{"compound": "TaV2MoO6", "space_group": "#146", "system": "+0.5% uniaxial strain along [0001]", "method": "DFT-PBEsol", "electronic density of states near the Fermi level (within about 0.2 eV) [states/eV per atom]": 0.404, "near-E_F spin polarization [%]": 75.16, "largest atomic spin magnetic moment [μ_B]": 1.479}
{"compound": "Hf2Au", "space_group": "#139", "system": "on the lattice of Hf2Cu", "method": "AM05", "electronic density of states near the Fermi level (within about 0.2 eV) [states/eV per atom]": 0.332, "Fermi-surface average of v_F [10⁵ m/s]": 5.563}